[DFT (PBEsol)] trigonal CaLaAg2As2 (space group P-3m1): mean atomic volume = 22 Å³ per atom
[PET-OMat-S (machine-learned potential)] tetragonal BaLa3Zn2 (space group P4mm): mean atomic volume = 34 Å³ per atom
[DFT (PBEsol)] Ba2AgAuO4 (space group C2/m): lattice parameter a = 7.578 Å, cell length b = 9.664 Å, unit cell dimension c = 3.797 Å, crystallographic density D_x = 7.687 g/cc, mean nearest-neighbour (NN) spacing = 2.190 Å, conventional-cell β = 90.79 degrees
[r2SCAN+SOC] monoclinic CsKLi2ZrTe4 (space group P2): mean atomic volume = 37 Å³ per atom
[PBEsol+D3(BJ)] cubic CuGeSb (space group P213): formation enthalpy = 0.1 eV atom⁻¹
[DFT (PBEsol)] monoclinic CsC2O2 (space group C2/m): formation enthalpy = -1.1 eV atom⁻¹
[hybrid DFT (HSE06)] TaWN2 (space group P31m): formation enthalpy = -0.6 eV atom⁻¹
[rVV10] rhombohedral In4Se2S (space group R-3m), under an applied pressure of 1.5 GPa: calculated band gap = 0.0 eV